| formula | case | method | remark | ⁷¹Ga QCC (C_Q) [MHz] |
|---|---|---|---|---|
| amorphous mixed oxide of indium, gallium and zinc in the atomic proportions 1:4:1 | Ga atom (bonded to 4 O at 1.82 to 1.87 Å) (the lower in coupling of 2 such), defect-free, melt-quenched sample 8 | r2SCAN with semicore states | such values missed their lab check; a learned potential made the glass | -5.4 |